Calculated properties

compound; symmetry; method; remark; highest zone-center phonon [cm⁻¹]
Al4AsBi3; Pmm2; LDA; without LO-TO splitting; 342